First-principles data

r2SCAN meta-GGA predicts that Ba2NbMoO6 (Fm-3m) (no spin) has an average volume per atom of 13.5 Å3/atom.

optB86b-vdW predicts that AlIn4F7 (I-4, tetragonal) has an average volume per atom of 20.4 Å3/atom.